β-silicon nitride, (C_Si–Hf_Si) defect complex, charge -3, C1 symmetry, local vibrational mode: the 2nd highest of 2 found about its light atoms
functional: r²SCAN
remark: the defect has a further local mode, which wasn't calculated; may lie within the host's longitudinal optical band
harmonic vibrational frequency: 1152 cm^-1
vibrational frequency in the harmonic approximation with the defect's C labelled as ¹³C rather than ¹²C: 1133 cm^-1
ν̃_harm (¹⁴N → ¹⁵N at an N 1.43 Å from the defect C): 1139 cm^-1

low-cristobalite SiO2(101) (single-silanol coverage: 4.9 nm⁻²), band of the bend of HfH bonded to five C, N and O (mixed with the torsion of OH bonded to Si; one mode per cell) at the reacting site after the step O-Hf(C5H5)(NMe2)2* → O-HfH(C5H5)(NMe2)* + MeN=CH2 (earlier: HfCp(NMe2)3 binds at O-H and loses NMe2 as HNMe2), 1.6 nm² surface cell
functional: PBEsol
remark: such values missed their lab check in r2SCAN+rVV10; the product may have lower forms
harmonic frequency: 791 cm^-1

(2×1) Si(001) with H termination everywhere else, band of the Si-Cl stretch of Cl bonded to Si (2 modes per cell) at the reacting site after the step SiH2Cl2(g) → SiH2Cl* + Cl* (at the two atoms of one dimer (bare Si and bare Sn)), 2.4 nm² surface cell
functional: rev-vdW-DF2
remark: the product may have lower forms
intensity-weighted average harmonic wavenumber: 511 cm^-1

hydroxylated monoclinic HfO2(-111) slab carrying 2.3 bridging and 2.3 terminal OH groups per square nanometer, band of the bend of OH bonded to two Hf (the 4th highest in wavenumber of 4 such; one mode per cell) at the reacting site after the step O-H* + SiMe3(NMe2) → O-SiMe3* + HNMe2, 1.3 nm² surface cell
functional: rev-vdW-DF2
remark: such values missed their lab check in r2SCAN+rVV10; the product may have lower forms
harmonic frequency: 721 cm^-1

alpha-Al2O3 in R-3c, Y on Al's site next to interstitial H, charge +1, C1 symmetry, local vibrational mode: the highest of 3, mainly a stretch of O-H
functional: r²SCAN
remark: rough, as the stretch pulls hard on its neighbours
harmonic vibrational frequency: 3256 cm^-1
harmonic LVM frequency ω after D-for-H substitution at the defect: 2370 cm^-1
harmonic LVM frequency with one ¹⁶O located 0.99 Å from the defect H replaced by ¹⁸O: 3246 cm^-1

B3 aluminum arsenide, H_i defect, charge +1, Cs but nearly C3v symmetry, local vibrational mode: the highest of 6, mainly a stretch of As-H
functional: PBEsol at r²SCAN's lattice
remark: rough, as the stretch pulls hard on its neighbours
harmonic vibrational frequency (64-site supercell, single k-point): 1929 cm^-1

4H-silicon carbide, O_i defect, 4H polytype, charge 0, Cs symmetry, local vibrational mode: the only one, an asymmetric C-O-Si stretch
functional: HSE06 at r²SCAN's lattice
harmonic vibrational frequency: 1309 cm^-1

gaseous TeHF⁻, doublet, anion of: fluorohydridotellurium
functional: ωB97X-D3(BJ)
harmonic wave number ν̃ of vibration 1 of 3 in order of increasing energy: 264 cm^-1
harmonic wave number ν̃ of vibration 2 of 3 in order of increasing energy: 485 cm^-1
harmonic wave number ν̃ of vibration 3 of 3 in order of increasing energy: 2159 cm^-1

MgO (magnesia) in Fm-3m, (V_O–H_i) defect complex, charge +1, Oh symmetry, local vibrational mode: the only one, 3-fold degenerate
functional: HSE06 at r²SCAN's lattice
remark: the H fills the vacancy
harmonic vibrational frequency: 1004 cm^-1

hydroxylated β-Ga2O3(010), with 5.8 terminal OH and 5.8 bridging OH per nm², band of the O-H stretch of hydrogen-bonded OH bonded to two Ga (the 4th highest in wavenumber of 4 such; 2 modes per cell), 1.4 nm² cell
functional: rev-vdW-DF2
remark: such values missed their lab check in r2SCAN+rVV10
intensity-weighted average harmonic wavenumber: 2697 cm^-1

cubic zinc(II) selenide, (N_Se–H_i) defect complex, charge 0, C3v symmetry, local vibrational mode: the 2nd highest of 4, a bend or wag of H across its bond to N, 2-fold degenerate
functional: PBEsol at r²SCAN's lattice
harmonic vibrational frequency (64-site supercell, single k-point): 815 cm^-1

cubic yttria in Ia-3, (Ge_Y–N_O) defect complex, charge +4, C1 symmetry, local vibrational mode: the highest of 4 found about its light atoms
functional: HSE06 at r²SCAN's lattice
remark: its lab check passed, but had no case like this
harmonic vibrational frequency: 987 cm^-1

gaseous IrH2⁻, singlet, anion of: iridium dihydride
functional: ωB97X-D3(BJ)
remark: a ground state's spin is unsure
harmonic wave number ν̃ of vibration 1 of 3 in order of increasing energy: 648 cm^-1
harmonic wave number ν̃ of vibration 2 of 3 in order of increasing energy: 2261 cm^-1
harmonic wave number ν̃ of vibration 3 of 3 in order of increasing energy: 2298 cm^-1

Ge(110) with adsorbed H covering the rest of the surface, band of the bend of GeH bonded to three Ge (4 modes per cell) at the reacting site before the step SiH3* → SiH* + H2(g) (at two bonded surface atoms (Ge-SiH3 and Ge-H)), 1.4 nm² surface cell
functional: r²SCAN+rVV10
intensity-weighted average harmonic wavenumber: 568 cm^-1
harmonic band position after H → D exchange: 406 cm^-1

zincblende indium(III) phosphide in F-43m, (C_P–H_i) defect complex, charge 0, C3v symmetry, local vibrational mode: the 3rd highest of 4, 2-fold degenerate
functional: r²SCAN
harmonic vibrational frequency: 518 cm^-1
harmonic vibrational frequency (64-site supercell, single k-point): 516 cm^-1
harmonic LVM frequency ω after D-for-H substitution at the defect: 432 cm^-1
vibrational frequency in the harmonic approximation with the defect's C labelled as ¹³C rather than ¹²C: 503 cm^-1

InGaZnO4 (IGZO) in P2/m, (V_In–H_i) defect complex, Ga and Zn ordered in rows, charge -2, Cs symmetry, local vibrational mode: the 3rd highest of 3, a bend or wag of H across its bond to O
functional: PBEsol at r²SCAN's lattice
harmonic vibrational frequency: 793 cm^-1

AlN(10-10), with one NH2 on each top Al and one H on each top N, band of the N-H stretch of hydrogen-bonded NH2 bonded to Al (one mode per cell) at the reacting site after the step N-H* + HfCl4 → N-HfCl3* + HCl, 0.9 nm² cell
functional: HSE06-D3(BJ)
remark: the product may have lower forms
harmonic frequency: 3409 cm^-1

monoclinic ZrO2 in P21/c, interstitial C, charge +4, C1 symmetry, local vibrational mode: the 3rd highest of 4, mostly of atoms other than the defect's C
functional: PBEsol at r²SCAN's lattice
remark: its lab check passed, but had no case like this; the structure may be metastable in r2SCAN
harmonic vibrational frequency: 1067 cm^-1

wurtzite gallium(III) nitride, (Fe_Ga–N_i) defect complex, charge -1, Cs symmetry, local vibrational mode: the 2nd highest of 3
functional: RPBE at r²SCAN's lattice
remark: may lie within the host's longitudinal optical band
harmonic vibrational frequency: 752 cm^-1

ZrSiO4 in I41/amd, vacancy of O next to interstitial H, charge -1, C1 symmetry, local vibrational mode: the 2nd highest of 2
functional: HSE06 at r²SCAN's lattice
remark: may lie within the host's longitudinal optical band
harmonic vibrational frequency: 1125 cm^-1

zincblende gallium(III) arsenide in F-43m, (As_Ga–C_As) defect complex, charge -1, C3v symmetry, local vibrational mode: the 2nd highest of 2
functional: HSE06 at r²SCAN's lattice
remark: the cell may be too small
harmonic vibrational frequency (64-site supercell, single k-point): 472 cm^-1